{"formula": "C substituting for Si at the coincidence interface of C54 TiSi₂(001) with two sheets of graphene", "case": "solute coverage 1 atom/0.59 nm², coincidence of 1:4 surface cells, twist angle 0.1°, in-plane strain in graphene of -2.8% and -3.4%, axes ordered a < b < c", "xc": "rev-vdW-DF2", "remark": "not checked against measurements; an idealized interface, with no sites tried inside the graphene", "segregation energy from its most stable form, off the lattice sites beside an empty Si site, in bulk TiSi2 (negative if bound) (most stable site) [eV]": -2.04}